When a (111) film of PtNi3 (about 8 Å thick, with Mn for the outermost Pt) is calculated with PBEsol, the near-Fermi-level density of states (DOS, window half-width ≈ 0.2 eV) is 1.330 states/eV per atom, the DOS spin polarization near EF is -71.25 % and the maximum atom-resolved spin moment is 3.797 μB.
We ran PBEsol on InAuPdSn(11-20) (P3m1) (6.3 Å slab) and found that its near-Fermi-level density of states (DOS, window half-width ≈ 0.2 eV) is 0.513 states/eV per atom.
We ran r2SCAN+rVV10 on PdTeSe(11-20) (P3m1) (9.8 Å slab) and found that its near-Fermi-level density of states (DOS, window half-width ≈ 0.2 eV) is 0.254 states/eV per atom.
When the (110) surface of Pt (Fm-3m) (4.2 Å film) is calculated with r2SCAN, the near-Fermi-level density of states (DOS, window half-width ≈ 0.2 eV) is 2.455 states/eV per atom.
When HfWCo (Fmmm) is calculated with BLYP, the near-Fermi-level density of states (DOS, window half-width ≈ 0.2 eV) is 0.803 states/eV per atom.
We ran LDA on Fe3NiB2(110) (Fmm2) (7.2 Å slab) and found that its near-Fermi-level density of states (DOS, window half-width ≈ 0.2 eV) is 0.753 states/eV per atom, its DOS spin polarization near EF is -32.03 % and its maximum atom-resolved spin moment is 2.655 μB.
When the (11-20) surface of Ca2N (R-3m) (9.0 Å film) is calculated with r2SCAN, the near-Fermi-level density of states (DOS, window half-width ≈ 0.2 eV) is 0.285 states/eV per atom.
We ran PBEsol on Zr3CN2 (P-3m1) and found that its near-Fermi-level density of states (DOS, window half-width ≈ 0.2 eV) is 0.298 states/eV per atom, its Hill-averaged shear modulus GH is 173.2 GPa, its VRH-averaged elastic modulus E is 424.2 GPa, its c11 is 481.1 GPa, its c12 is 133.3 GPa and its c13 is 157.4 GPa.